Computed values

With HSE, we obtain for the v_O–Hᵢ complex in θ-Al₂O₃ (charge 0, spin 1/2, on the O site with 3 Al at a mean 1.79 Å, about Cs symmetry, nucleus: O with 4 Al at 1.80 to 1.99 Å, 1.8 Å from the atom with the most spin, mean of 2 alike) (remark: this charge is never the stable one) a PAW-sphere p spin population of the atom of 0.023 electrons.
With r2SCAN molecular dynamics, we obtain for one impact of a neutral 15 eV Ar atom on tungsten (110) after deposition of 14.2 O per nm² onto the bare surface (incident along the normal, aimed at a point 0.1 Å from the highest atom, which is O, on a line that passes 0.11 Å from O 1.2 Å above the top and 1.60 Å from W at the top, slab at 0 K) (remark: one trajectory, not a mean) a kinetic energy of the remaining atoms at the end of the simulation (333 fs) of 3.59 eV, a final potential energy gain after 333 fs of 5.60 eV and a cumulative energy removed by heat-bath damping at the end of the run (t = 333 fs) of 1.81 eV.
Calculations on an O atom (bonded to 2 Ga and 2 Zn; 3.63 Å from the defect) at interstitial H (charge +1; as a hydroxyl; nearest metals Ga at 2.5 Å, Ga at 2.5 Å, Ga at 3.3 Å, Zn at 3.4 Å and Ga at 3.5 Å) in amorphous In-Ga-Zn oxide (In:Ga:Zn = 1:3:2) with LAK on r2SCAN geometries (remark: such values missed their lab check; a learned potential made the glass) yield a C_Q(¹⁷O) of 2.74 MHz.
With r2SCAN+rVV10//rev-vdW-DF2, we obtain for Rh(Me-amd)(CO)2 adsorbed on Rh(111) precovered with 11.4 Al per nm² (1.57 nm² cell, Me-amd: N,N'-dimethylacetamidinate) (remark: the same calculation in rev-vdW-DF2 missed its lab check on clean surfaces; the surface itself rearranges; the layer rearranges into a higher form than its reference, and a lower one may exist; an adsorbed state may be short-lived; it may split as it lands; the layer has a lower arrangement that the search missed; the search may have missed a lower arrangement of the layer; the slab's lower magnetic state isn't used) an adsorption energy E_ads (negative = bound) of -4.30 eV.
Calculations on the etch step (*CH2)Si(CH3)3 + HF(g) + H2O(g) → *CH3 + H2O(g) + SiF(CH3)3(g) (HF breaking the last Si-C back bond, with H2O as the proton's relay) on hydroxylated (101) face of α-cristobalite (SiO₂) bearing 4.9 Q³ silanols per nm² (1.63 nm² cell) with r2SCAN+rVV10 yield an equilibrium length of the product's new C-H bond of 1.09 angstrom.
Calculations on the F_O–v_O complex in alpha-quartz GeO₂ (space group #152) (charge -1, atom: Ge with 3 O at 1.78 to 1.79 Å and 1 Ge at 2.48 Å, 1.5 Å from the defect) with PBEsol ΔSCF on r2SCAN geometries (remark: such values missed their lab check) yield a Ge 2p BE shift vs. pristine crystal of -1.12 eV.
With HSE06 ΔSCF on r2SCAN geometries, we obtain for an O atom (neighbours Ga at 1.84 Å (which has 4 O), In at 2.16 Å (4 O), In at 2.19 Å (6 O), In at 2.44 Å (6 O); 2.66 Å from the defect) at an O vacancy (charge +2; the missing O was bonded to 2 In, 1 Ga and 1 Zn; nearest metals Zn at 2.3 Å, Ga at 2.3 Å, In at 2.4 Å, In at 2.4 Å and Zn at 3.7 Å) in amorphous InGaZnO₄ cooled from the melt at 3 K/ps (remark: not checked against measurements; a learned potential made the glass; without the cell's charged background, about 0.2 eV higher per unit of positive charge) an O 1s chemical shift in binding energy, referenced to the average of all O sites in the defect-free film of 0.41 eV.
Calculations on the band of the symmetric N-C stretch of CH3 bonded to N (4 modes per cell) at the reacting site after the step Ti(NMe2)4 → Ti(NMe2)3* + NMe2* on adsorbate-free Ru(0001) (1.0 nm² cell) with r2SCAN+rVV10 (remark: the product may have lower forms) yield a bond length averaged over the stretching bonds of 1.459 angstrom and a Cartesian IFC between the bonded atoms in the bond direction of 18.5 eV/Å².